Computed values

| formula | space group | case | method | calculated band gap [eV] |
|---|---|---|---|---|
| AgCd2InS4 | I-42m | P = 6 GPa | HSE06 | 1.89 |